We ran r²SCAN on a (10-10) slab of Sc2S (space group P6_3/mmc) (11.9 Å film) and found that its surface formation energy is 1.35 J m⁻².
When a (100) slab of SnIn4Te5 (space group I4/mmm) (4.4 Å film) is calculated with r²SCAN, the surface formation energy is 0.16 J m⁻².